At the RPBE at r²SCAN's lattice level, a C interstitial defect (C<sub>i</sub>) in beta-Si<sub>3</sub>N<sub>4</sub> (charge -2, C1 symmetry, atom: the defect's C, with 1 N and 3 Si as neighbours) shows a single-atom (Einstein) wavenumber (stiffest axis, with all other atoms held) of 925 cm-1.